Q: What does DFT-HSE06 give for cubic Sr₂UNiO₆ in #225?
A: The largest spin moment on one atom is 1.692 μB.

Task: estimate the DFT (LDA) result for the (110) surface of MoMnAs in F-43m (11.9 Å film).
Answer: largest spin moment on one atom 2.731 μB

Q: What does DFT-HSE06 give for cubic Rb₂RuI₆(111) surface in #225 (19.1 Å slab)?
A: The largest spin moment on one atom is 1.740 μB.

Task: estimate the r²SCAN+D3(BJ) result for monoclinic V₂Si₂O₇ in #12.
Answer: largest spin moment on one atom 1.690 μB

Q: What does DFT-r2SCAN give for O_{Cl} in rhombohedral Ba₂NCl in #166 (25% O doping) (remark: doubtful)?
A: The largest spin moment on one atom is 0.796 μB.

Task: estimate the DFT-r2SCAN result for a (001) film of NdTeCl (~8 Å thick, outermost Te replaced by S).
Answer: largest spin moment on one atom 2.834 μB

Task: estimate the DFT-r2SCAN result for a (010) film of Ti₃V₂C₅ (~8 Å thick, outermost Ti replaced by Cr) (remark: doubtful).
Answer: largest spin moment on one atom 1.571 μB

Task: estimate the HSE06+D3(BJ) result for a sheet of monoclinic VSn₂S₄Se₂ in #12 (2 ML).
Answer: largest spin moment on one atom 1.138 μB

Task: estimate the BLYP result for Rb2KVOF5 in I4mm.
Answer: largest spin moment on one atom 0.965 μB

Task: estimate the DFT-r2SCAN result for Cd substituting for Ti in BaTiO3 in Amm2 (8.33% Cd).
Answer: largest spin moment on one atom 0.088 μB

Task: estimate the DFT-HSE06 result for tetragonal RbK₂OsO₄(100) surface in #119 (9.5 Å slab).
Answer: largest spin moment on one atom 0.427 μB

Task: estimate the r²SCAN+rVV10 result for a sheet of orthorhombic FeGeOSe in #29 (2 ML) (remark: not the ground state; doubtful: the cells may differ in a second way, such as a distortion that only some of them made, so their differences needn't come from the stated change).
Answer: largest spin moment on one atom 3.479 μB

Q: What does DFT-r2SCAN give for Mo_{Tc} in cubic LiCa₂TcH₆ in #225 (substitution level 1/4) (remark: doubtful)?
A: The largest spin moment on one atom is 0.428 μB.

Q: What does HISS give for rhombohedral RbGdO₂(112̄0) surface in #166 (7.0 Å slab)?
A: The largest spin moment on one atom is 6.902 μB.

Q: What does AK13 give for Sr3Mn2O7 in I4/mmm (remark: not the ground state; doubtful: the moment doesn't fit the electron count, so bands are partly filled on this k-mesh)?
A: The largest spin moment on one atom is 2.875 μB.

Q: What does DFT-r2SCAN give for rhombohedral La₂CoRhO₆(112̄0) surface in #148 (11.2 Å slab)?
A: The largest spin moment on one atom is 2.819 μB.

Task: estimate the r²SCAN+rVV10 result for CdRhF6 in R-3.
Answer: largest spin moment on one atom 0.643 μB

Q: What does DFT-r2SCAN give for a neutral Cr interstitial in TlCrC2O6 in R-3 (30-atom cell) (remark: doubtful)?
A: The largest spin moment on one atom is 3.619 μB.

Task: estimate the MS-B86bl result for orthorhombic HMnOCl in #36.
Answer: largest spin moment on one atom 4.549 μB

Task: estimate the sX-LDA result for AgCo4MnTe8 in F-43m.
Answer: largest spin moment on one atom 4.577 μB

Q: What does DFT-r2SCAN give for Se substituting for I (next to 1 Bi, 4 I, 4 O and 4 Y) in a sheet of YBiO2I2 (1 in 8) (remark: doubtful)?
A: The largest spin moment on one atom is 0.710 μB.

Task: estimate the SOGGA result for triclinic MnGa₂S₃Te in #1.
Answer: largest spin moment on one atom 4.214 μB

Task: estimate the EV93 result for a sheet of MnBr2 in P63mc (2 layers).
Answer: largest spin moment on one atom 4.466 μB

Q: What does HLE16 give for monoclinic CrPO₅ in #9?
A: The largest spin moment on one atom is 1.863 μB.